Formula, Symmetry, System, Theory, Remark, top zone-centre optical mode [cm-1]
Rh₂CoAl₃, P4/mmm, -, GGA-PBEsol, without LO-TO splitting, 407
LiSc2TaO6, P21/c, -, r²SCAN, without LO-TO splitting, 786
SnGe₈Si₃, P3m1, -, r²SCAN, without LO-TO splitting, 394
Zr₂C, R-3m, -, GGA-PBEsol, without LO-TO splitting, 575
Ge8SiC, Imm2, "-3.6% biaxial strain in the (001) plane, other dimensions held", r²SCAN, without LO-TO splitting, 552
V₄CoAg, P4/mmm, -, r²SCAN, without LO-TO splitting, 311
Sr₂MnO₄, I4/mmm, -1.2% biaxial strain in the (100) plane, GGA-PBEsol, not the ground state; without LO-TO splitting, 563
SrS, P6₃/mmc, -, GGA-PBEsol, without LO-TO splitting, 249